| Compound | Space group | Method | Result |
|---|---|---|---|
| CaSn2Te3 | Immm | LDA | calculated direct band gap 0.751 eV |
| Ca₂Cu₄Zn₃Al | P4̄m2, No. 115 | r²SCAN | cell parameter a 4.083 Å; unit-cell parameter c 10.41 Å |